Calculated properties

r²SCAN gives the O 1s XPS peak of Sc2Sr2Si2O in I4/mmm (reference: IrO2, in space group 136) a binding energy below the Fermi energy of 530.93 eV, a core-level shift of 0.93 eV, an initial-state contribution to the core-level shift of 0.27 eV and a screening correction to the initial-state core-level shift of 0.66 eV.
r²SCAN predicts that ullmannite-type IrSbS has a hole Fröhlich coupling constant of 0.256, a hole polaron stabilization energy of 6.9 meV, a h⁺ polaron eff. mass of 0.54 m_0 and an average LO phonon energy of 27 meV.